First-principles data

When orthorhombic ordered Sn0.5Si0.5O2 (Cmmm) is calculated with DFT (LDA), the calculated width of the largest electronic gap close to EF is 2.134 eV and the calculated energy gap between occupied and unoccupied states is 2.134 eV.
We ran PET-OMat-S+D3(BJ) (machine-learned potential) on the point defect S(i)⁰ in trigonal molybdenum sulfoselenide (P-3m1) (36-site supercell, all Δμ = 0 relative to the elemental phases) and found that its formation energy E_f is 1.37 eV.
When orthorhombic Si2GeO6 (C222) is calculated with DFT-r2SCAN, the volumetric mass density is 2.856 g cm⁻³, the average nearest-neighbour interatomic distance is 1.623 angstrom, the cell length a is 5.119 angstrom, the b lattice parameter is 9.024 angstrom, the c is 5.658 angstrom and the avg. distance from Si to its 4 NNs is 1.610 angstrom.
When the (100) face of orthorhombic Ag2PdO2 (Immm) (thickness t = 9.2 Å) is calculated with DFT-r2SCAN, the surface energy γ is 1.42 J/m2.
When the point defect Va(Ni)⁰ (site 1 of 2) in orthorhombic CoNi4Si10 (Immm) (periodic cell with 30 atoms) is calculated with DFT-PBEsol, the electronic density of states near the Fermi level (within about 0.4 eV) is 0.264 states/eV per atom.
We ran DFT-PBEsol on the (100) face of tetragonal In3AsSb2 (I-4m2) (thickness t = 9.1 Å) and found that its surface energy γ is 0.45 J/m2.
We ran DFT-PBE on the point defect Va(Zn)⁰ in tetragonal ordered ZnS0.5Se0.5 (P-4m2) (32-atom simulation cell, +3% equibiaxial strain parallel to (001)) and found that its mean radial shift ⟨Δr⟩ of the defect's first neighbours (negative if inward) is -0.011 angstrom and its largest host-atom relaxation distance is 0.097 angstrom.
We ran r2SCAN+D3(BJ) on monoclinic NbW3S5Te3 (Cm) (remark: doubtful: it includes the strain energy of another functional's geometry) and found that its heat of formation is -0.71 eV/atom.
We ran PW91 on the (001) face of B1 niobium(IV) carbide (thickness t = 9.0 Å) (remark: doubtful: it includes the strain energy of another functional's geometry) and found that its surface energy γ is 1.41 J/m2. Measurements on NbC (Fm-3m) find a mean surface energy of 2.35 J/m².
When trigonal ordered Cd0.5Zn0.5Se (P3m1) is calculated with PET-OMat-S (machine-learned potential), the V/N is 26.7 Å³/atom.
When the (010) face of orthorhombic WVO4 (Cmmm) (thickness t = 10.3 Å) is calculated with DFT-PBE, the electronic density of states near the Fermi level (within about 0.2 eV) is 0.506 states/eV per atom, the spin polarization around the Fermi energy is 45.78 % and the max. atomic spin moment ms is 1.823 μB.
We ran PBE+D3(BJ) on the (11-20) face of rhombohedral CuGaSTe (R3m) (thickness t = 7.9 Å) (remark: doubtful: it includes the strain energy of another functional's geometry) and found that its surface energy γ is 0.48 J/m2.
We ran DFT-PBEsol on cubic rubidium auride (Pm-3m) and found that its cell length a is 4.019 angstrom. In the lab, it shows a = 4.093 Å (CsCl type).
We ran DFT-PBEsol on the (100) face of orthorhombic In2GaSb3 (Imm2) (thickness t = 4.5 Å) and found that its calculated minimum direct band gap is 1.298 eV.
We ran DFT-r2SCAN on the point defect P(S) (next to 2 Nb and 1 Ti) in orthorhombic TiNbS4 (Cmmm) (1-in-16 replacement) and found that its substitution energy E_sub is 1.36 eV.
When the point defect Ga(i)⁰ in tetragonal Y2CoGa8 (P4/mmm) (33-site supercell, all Δμ = 0 relative to the elemental phases) is calculated with DFT-PBE (remark: doubtful), the formation energy E_f is 0.89 eV.